When the gas-phase dissociative electron attachment e⁻ + As(tBu)Cl2 → As(tBu)Cl⁻ + Cl is calculated with ωB97M-V//ωB97X-D3(BJ) (remark: not checked against measurements), the thermochemical threshold energy at 0 K is 1.99 eV.
When the gas-phase dissociative electron attachment e⁻ + AlMe2(O2CH) → AlMe(O2CH) + CH3⁻ is calculated with r2SCAN-D4//ωB97X-D3(BJ) (remark: not checked against measurements), the thermochemical threshold energy at 0 K is 3.55 eV.
When the gas-phase dissociative electron attachment e⁻ + EtSH → CH3CHSH⁻ + H (parent molecule: ethanethiol) is calculated with B2GP-PLYP-D3(BJ)//ωB97X-D3(BJ) (remark: not checked against measurements), the thermochemical threshold energy at 0 K is 3.44 eV.
When the gas-phase dissociative ionization e⁻ + GeF4(SMe2) → GeF4 + Me2S⁺ + 2 e⁻ is calculated with ωB97M-V//ωB97X-D3(BJ) (remark: not checked against measurements), the thermochemical threshold energy at 0 K is 9.04 eV.
When WHF⁻ formation by electron attachment to gas-phase WHF$_2$ with loss of a neutral fluorine atom is calculated with ωB97M-V//ωB97X-D3(BJ) (remark: not checked against measurements; a ground state's spin is unsure), the thermochemical threshold energy at 0 K is 4.64 eV.
We ran B2GP-PLYP-D3(BJ)//ωB97X-D3(BJ) on the gas-phase ion-pair formation e⁻ + SnMe3(NMe2) → SnMe2(NMe2)⁺ + CH3⁻ + e⁻ (remark: not checked against measurements) and found that its thermochemical threshold energy at 0 K is 8.73 eV.
When the gas-phase dissociative electron attachment e⁻ + InMe → In + CH3⁻ is calculated with PBE0-D3(BJ)//ωB97X-D3(BJ) (remark: not checked against measurements), the thermochemical threshold energy at 0 K is 2.22 eV.
When InI⁻ formation by electron attachment to gas-phase InBrI with loss of a neutral bromine atom is calculated with B2GP-PLYP-D3(BJ)//ωB97X-D3(BJ) (remark: not checked against measurements), the thermochemical threshold energy at 0 K is 0.87 eV.
When the WF$_5$⁻ + NH$_2$ channel of dissociative attachment to WF$_5$(NH$_2$) in the gas phase is calculated with B2GP-PLYP-D3(BJ)//ωB97X-D3(BJ) (remark: not checked against measurements), the thermochemical threshold energy at 0 K is 1.16 eV.
We ran r2SCAN-D4//ωB97X-D3(BJ) on the gas-phase dissociative ionization e⁻ + BFBr → BBr + F⁺ + 2 e⁻ (remark: not checked against measurements) and found that its thermochemical threshold energy at 0 K is 23.37 eV.
When the gas-phase ion-pair formation e⁻ + ReO2Cl2 → ReOCl2⁺ + O⁻ + e⁻ is calculated with CCSD(T)//ωB97X-D3(BJ) (remark: not checked against measurements; some of this molecule's thresholds have a large triples correction; a ground state's spin is unsure), the thermochemical threshold energy at 0 K is 13.36 eV.
We ran B2GP-PLYP-D3(BJ)//ωB97X-D3(BJ) on the gas-phase ion-pair formation e⁻ + In(MeCp)Me → In(MeCp)⁺ + CH3⁻ + e⁻ (remark: not checked against measurements; a structure keeps a stray imaginary mode) and found that its thermochemical threshold energy at 0 K is 7.66 eV.
When the gas-phase dissociative ionization e⁻ + n-Si4H10 → SiH3SiH2SiH2 + SiH3⁺ + 2 e⁻ (parent molecule: tetrasilane) is calculated with ωB97M-V//ωB97X-D3(BJ) (remark: not checked against measurements), the thermochemical threshold energy at 0 K is 11.19 eV.
When the gas-phase dissociative ionization e⁻ + AsOBr → AsBr + O⁺ + 2 e⁻ is calculated with r2SCAN-D4//ωB97X-D3(BJ) (remark: not checked against measurements), the thermochemical threshold energy at 0 K is 18.85 eV.
We ran PBE0-D3(BJ)//ωB97X-D3(BJ) on dissociative electron attachment to gas-phase HfF$_4$(AsH$_3$) giving HfF$_3$(AsH$_3$)⁻ (a weakly bound complex of fragments) + F (remark: not checked against measurements) and found that its thermochemical threshold energy at 0 K is 5.80 eV.
We ran r2SCAN-D4//ωB97X-D3(BJ) on the gas-phase ion-pair formation e⁻ + GaHI2 → GaI2⁺ + H⁻ + e⁻ (remark: not checked against measurements) and found that its thermochemical threshold energy at 0 K is 9.75 eV.
We ran r2SCAN-D4//ωB97X-D3(BJ) on the gas-phase ion-pair formation e⁻ + Rh(EtCp)(cod) → Rh(EtCp)⁻ + cod⁺ + e⁻ (cod: 1,5-cyclooctadiene) (remark: not checked against measurements; the double hybrid and the other functionals disagree) and found that its thermochemical threshold energy at 0 K is 11.43 eV.
When the gas-phase dissociative ionization e⁻ + RuI(CO)4 → RuI(CO)3⁺ + CO + 2 e⁻ is calculated with PBE0-D3(BJ)//ωB97X-D3(BJ) (remark: not checked against measurements), the thermochemical threshold energy at 0 K is 9.11 eV.
We ran r2SCAN-D4//ωB97X-D3(BJ) on the gas-phase dissociative electron attachment e⁻ + AlH(nBu) → Al(nBu) + H⁻ (remark: not checked against measurements) and found that its thermochemical threshold energy at 0 K is 1.62 eV.
When the gas-phase dissociative electron attachment e⁻ + TeI → Te⁻ + I is calculated with B2GP-PLYP-D3(BJ)//ωB97X-D3(BJ) (remark: not checked against measurements), the thermochemical threshold energy at 0 K is -0.05 eV.
We ran B2GP-PLYP-D3(BJ)//ωB97X-D3(BJ) on the gas-phase dissociative electron attachment e⁻ + Htfac → CF3C(OH)CHCO⁻ (rearranged) + CH3 (parent molecule: trifluoroacetylacetone (enol)) (remark: not checked against measurements) and found that its thermochemical threshold energy at 0 K is 0.20 eV.
We ran B2GP-PLYP-D3(BJ)//ωB97X-D3(BJ) on the gas-phase dissociative ionization e⁻ + Hf(CH2tBu)Cl3 → HfCl3⁺ + CH2tBu + 2 e⁻ (remark: not checked against measurements) and found that its thermochemical threshold energy at 0 K is 11.07 eV.
We ran PBE0-D3(BJ)//ωB97X-D3(BJ) on the gas-phase ion-pair formation e⁻ + SiCl3(NiPr2) → SiCl3⁻ + NiPr2⁺ (rearranged) + e⁻ (remark: not checked against measurements) and found that its thermochemical threshold energy at 0 K is 6.27 eV.
When the gas-phase dissociative ionization e⁻ + SiMe3(NH2) → SiMe2(NH2)⁺ + CH3 + 2 e⁻ is calculated with ωB97M-V//ωB97X-D3(BJ) (remark: not checked against measurements), the thermochemical threshold energy at 0 K is 9.51 eV.
When the gas-phase dissociative electron attachment e⁻ + SiH3(StBu) → SiH2(StBu) + H⁻ is calculated with CCSD(T)//ωB97X-D3(BJ) (remark: not checked against measurements), the thermochemical threshold energy at 0 K is 3.07 eV.
We ran CCSD(T)//ωB97X-D3(BJ) on the reaction POI$_2$(g) + e⁻ → POI(g) + I⁻(g) (remark: not checked against measurements) and found that its thermochemical threshold energy at 0 K is -2.44 eV.
When the gas-phase ion-pair formation e⁻ + InOF → InO⁺ (as loosely held pieces) + F⁻ + e⁻ is calculated with ωB97M-V//ωB97X-D3(BJ) (remark: not checked against measurements), the thermochemical threshold energy at 0 K is 9.45 eV.
We ran PBE0-D3(BJ)//ωB97X-D3(BJ) on the gas-phase dissociative electron attachment e⁻ + Ta(SiMe3)Cl4 → Ta(SiMe3)Cl3 + Cl⁻ (remark: not checked against measurements) and found that its thermochemical threshold energy at 0 K is 0.40 eV.
When the gas-phase dissociative ionization e⁻ + EtCOOH → CH3CHC(O)OH⁺ + H + 2 e⁻ (parent molecule: propionic acid) is calculated with r2SCAN-D4//ωB97X-D3(BJ), the thermochemical threshold energy at 0 K is 12.26 eV.
When the gas-phase dissociative electron attachment e⁻ + InH2(OSiMe3) → InH(OSiMe3) + H⁻ is calculated with PBE0-D3(BJ)//ωB97X-D3(BJ) (remark: not checked against measurements), the thermochemical threshold energy at 0 K is 2.20 eV.
We ran ωB97M-V//ωB97X-D3(BJ) on the gas-phase dissociative electron attachment e⁻ + SnCl4(OMe2) → SnCl3(OMe2) + Cl⁻ (remark: not checked against measurements) and found that its thermochemical threshold energy at 0 K is -0.11 eV.
We ran PBE0-D3(BJ)//ωB97X-D3(BJ) on the gas-phase ion-pair formation e⁻ + HfF(NMe2)2 → HfF(NMe2)⁺ + NMe2⁻ + e⁻ (remark: not checked against measurements) and found that its thermochemical threshold energy at 0 K is 9.80 eV.